## gas-phase dissociative ionization e⁻ + PtCpMe3 → PtCpMe2 + CH3⁺ + 2 e⁻
PBE0-D3(BJ)//ωB97X-D3(BJ) results
remark: not checked against measurements
thermodynamic threshold (T = 0 K): 12.16 eV

## W(110) (clean surface), C atom (in C4H10O2P; bonded to 2 H and 2 C; one of 2 alike) of reacted BuPO3H2 (split into C4H10O2P (on W) and OH (on W)), coverage 0.67 × 10¹⁴ cm⁻²
r2SCAN ΔSCF on r2SCAN+rVV10 geometries results
remark: its lab check passed, but had no case like this; other products may be lower
C 1s binding energy (referenced to the Fermi level, calibrated to one measured line): 284.55 eV

## amorphous In-Ga oxide (In:Ga = 2:1), Ga atom (bonded to 5 O; 3.96 Å from the defect) (the lower in shift of 2 such) at an O vacancy (charge +2; the missing O was bonded to 4 In; nearest metals In at 2.2 Å, In at 2.4 Å, In at 2.6 Å, In at 2.7 Å and In at 3.5 Å)
r²SCAN results
remark: not checked against measurements; a learned potential made the glass; without the cell's charged background, about 0.2 eV higher per unit of positive charge; with the core hole its sign may differ
initial-state Ga 1s core-level shift (CLS) from the mean Ga binding energy in the defect-free film: -0.29 eV
Ga 1s binding energy shift without final-state effects, relative to the same atom in the absence of the defect: -0.01 eV

## orthorhombic (oIII, Pca2_1) HfO2 with 3.12% of its oxygen sites left vacant without charge compensation, (111)-oriented film under 0% in-plane biaxial strain, Hf32O62 cell, homogeneous polarization reversal in which the polar layers become spacers and the spacers become polar
r²SCAN results
remark: not checked against measurements; another path to the same state is lower
activation barrier for ferroelectric switching: 79.8 meV per formula unit

## low-density amorphous InGaZnO4 (4.75 g/cm³), O vacancy holding one H (charge 0; as H on metal; the missing O was bonded to 3 In; nearest metals In at 2.2 Å, In at 2.3 Å, In at 2.4 Å, Zn at 3.2 Å and In at 3.7 Å)
LAK on r2SCAN geometries results
remark: not checked against measurements; a learned potential made the glass; it may ionize in a larger cell; this form is never the stable one in HSE06
rms width of the whole ESR spectrum from In, Ga and H hyperfine coupling: 42.8 mT
residual In, Ga and H hyperfine-induced ESR width without the dominant nucleus (SD of the full spectrum about its centre): 19.7 mT
spin-density participation ratio normalised to a cell of about 170 atoms: 0.033

## amorphous 10:1:1 indium-gallium-zinc oxide, O atom (bonded to 2 In and 2 Zn; 2.26 Å from the defect) at an O vacancy (charge +2; the missing O was bonded to 3 In and 1 Zn; nearest metals In at 2.0 Å, Zn at 2.2 Å, In at 2.2 Å, In at 2.9 Å and Zn at 3.1 Å)
r²SCAN results
remark: such values missed their lab check; a learned potential made the glass; includes a lasting rearrangement of the glass
C_Q (e²qQ/h) of ¹⁷O: 1.45 MHz
EFG tensor asymmetry: 0.63

## pre-reaction complex of the gas-phase protolysis Al(CH3)F2 + HF → AlF3 + CH4, singlet spin state
PBE0-D3(BJ)//ωB97X-D3(BJ) results
remark: not checked against measurements
ΔH(298 K) relative to separated reactants: -51.9 kJ mol⁻¹

## gas-phase ligand exchange NbCp(CO)4 + AlCl3 → NbCl(CO)4 + AlCpCl2
ωB97M-V//ωB97X-D3(BJ) results
remark: not checked against measurements
H(products) − H(reactants) at 298 K: 158.7 kJ mol⁻¹
reaction Gibbs energy ΔrG at 100 °C and 1 bar: 151.6 kJ mol⁻¹
reaction Gibbs energy ΔrG at 200 °C and 1 bar: 149.7 kJ mol⁻¹
reaction Gibbs energy ΔrG at 300 °C and 1 bar: 147.8 kJ mol⁻¹
reaction Gibbs energy ΔrG at 400 °C and 1 bar: 145.8 kJ mol⁻¹

## amorphous 2:3:1 indium-gallium-zinc oxide, O atom (bonded to 2 Ga and 1 Zn at 1.83 to 2.03 Å), quenched sample no. 3, free of defects
r²SCAN results
remark: such values missed their lab check; a learned potential made the glass
C_Q (e²qQ/h) of ¹⁷O: 5.80 MHz
EFG tensor asymmetry: 0.78

## clean (110) facet of RuO2, ordered monolayer of the sulfonic acid C12H26O3S (R-SO3H → RSO3* + H*, R = dodecyl, H* on a surface anion), Γ = 3.4 molecules nm⁻², 2/cell
BEEF-vdW on rev-vdW-DF2 geometries results
remark: not checked against measurements; r2SCAN+rVV10's magnetism here may be an artefact; without spin, though the layer may be magnetic
SAM formation energy per molecule vs the unfunctionalized surface and gas-phase precursor (negative if exothermic): -2.77 eV

## Mo on Si's site near the interface of amorphous SiO2 on monolayer MoS2, 5.3 Å into the amorphous SiO2 from interface 2, at a site bonded to 4 O
HSE06+D3(BJ) results
remark: one site in one model
total spin magnetisation in charge state 0: 2 Bohr magnetons
Mo–O bond length, the shortest bond of the Mo atom, in charge state 0: 1.884 angstrom
Q(Mo) from IAO analysis, charge state 0: 1.65 e
largest local magnetic moment by Hirshfeld analysis, on Mo, charge state 0: 1.57 Bohr magnetons

## aluminum nitride (AlN), Y substituting for Al next to interstitial N, ground-state structure at each charge state q
HSE06 results
remark: not checked against measurements
relaxation volume at charge -1, Fermi level at the top of the valence band: 22.2 Å3
relaxation volume in charge state -1 with the Fermi level at the conduction band minimum: 15.2 Å3
rate of change of the formation energy with equibiaxial tensile strain in (001), charge -1, Fermi level at the top of the valence band: -724 meV/%
dE_f/dε for uniaxial stress ∥ [100] (ε > 0 in tension, q = -1, EF = E_VBM, min. over orientations): -259 meV/%
maximum strain derivative of the defect formation energy over orientations, uniaxial tension along [100], charge state -1, Fermi level at the VBM: -253 meV/%